LDA run on Ge₂Sb₂Se₃S₂ (Cm) (remark: doubtful: the cell and its end members may not have kept one structure) finished: energy of mixing from Ge2Sb2Se5 and Ge2Sb2S5 in the Cm structure = 8.063 meV/atom
r²SCAN run on GaAl (R-3m), (10-10) surface, 10.0 Å film finished: work function = 4.20 eV
SevenNet-0 (machine-learned potential) run on hafnium titanium carbide (HfTiC) (R3m) finished: lowest optical phonon at the zone centre (negative if imaginary) = 186.1 cm⁻¹
PBE run on indium gallium aluminum nitride (In₂GaAl₃N₆) (P3m1), substitutional phosphorus on the nitrogen site (site 4 of 6), 1 in 18 finished: substitution energy = 2.24 eV
PBEsol run on titanium nickel silicide (Ti₃NiSi₄) (Pm), neutral silicon vacancy (next to 2 Ni, 2 Si and 5 Ti), 32-atom cell finished: mean outward shift of the defect site's first shell of neighbours = -0.021 Å, largest shift of a host atom = 0.150 Å
PBE run on Al₂InNP₂ (P3m1), (112̄0) face, 5.6 Å film finished: surface energy = 0.45 J/m²
r²SCAN run on TiAu₄ intermetallic (I4/m), (110) face, 4.5 Å film finished: work function = 4.70 eV
PBE run on ilmenite-type lithium metaniobate (remark: doubtful) finished: mean electron mass = 2.41 electron masses
PBE run on hafnium zirconium tantalum sulfide (HfZr₂TaS₈), substitutional lutetium on the zirconium site (site 1 of 2) in a sheet, 1 in 4 finished: work function = 5.33 eV
HSE06+D3(BJ) run on MgI2, sheet finished: calculated widest gap near the Fermi level = 4.630 eV, calculated gap between filled and empty levels = 4.630 eV
r²SCAN run on Ge₃Sn (P3m1), neutral tin vacancy (site 2 of 2), 32-atom cell finished: density of states within about 0.4 eV of the Fermi level = 0.231 states/eV per atom
r2SCAN+rVV10 run on gold chromium oxide (AuCrO₂) (C2/m), neutral chromium vacancy, 32-atom cell, from the pure elements (remark: doubtful: it includes the strain energy of another functional's geometry) finished: defect formation energy = 5.92 eV